DFT results

CsTmO2 in R-3m
functional: PBEsol
net magnetic moment μ: 0.5 Bohr magnetons per atom

In2Ga2ZnCuO8 in Pm, +2% uniaxial strain along [010]
functional: PBEsol
net magnetic moment μ: 0.1 Bohr magnetons per atom

TiVFeCo in F-43m
functional: PBEsol
net magnetic moment μ: 0.4 Bohr magnetons per atom

PbPr2Sc2O7 in I4/mmm, pressure: 6 GPa
functional: r2SCAN-L
net magnetic moment μ: 0.3 Bohr magnetons per atom

HfV in Pm-3m, parallel spin configuration
functional: OFR2
net magnetic moment μ: 1.4 Bohr magnetons per atom

MnFeGe in Pmmn, +1.6% biaxial strain in the (001) plane
functional: SCAN+rVV10
net magnetic moment μ: 1.8 Bohr magnetons per atom

Zr2CrMnCo2 in Cmcm
functional: PBEsol
remark: doubtful
net magnetic moment μ: 0.2 Bohr magnetons per atom

nickel selenite in Pnma
functional: PBEsol+U
remark: not the ground state
net magnetic moment μ: 0.4 Bohr magnetons per atom

Sc2MnTiO6 in R3
functional: LDA
net magnetic moment μ: 0.5 Bohr magnetons per atom

Ti2VSSe5 in P3m1, applied [11-20]–[1-100] shear of +4.5%
functional: r2SCAN+D3(BJ)
net magnetic moment μ: 0.1 Bohr magnetons per atom

RhCo2 in Fd-3m
functional: r2SCAN
net magnetic moment μ: 1.6 Bohr magnetons per atom

Mn4Fe3Pd in Fmmm
functional: TM
net magnetic moment μ: 1.6 Bohr magnetons per atom